Simulation summary

Task: estimate the r2SCAN+D3(BJ) result for a sheet of Hf2TaS5Te [Cm] (2 layers).
Answer: cleavage energy 0.37 J/m^2

Q: What does DFT (r2SCAN) give for a (110)-oriented surface of Mn$_2$Ta$_2$O$_7$ [C2/m] (10.5 Å thick layer) (remark: not the ground state)?
A: The IP is 5.87 eV.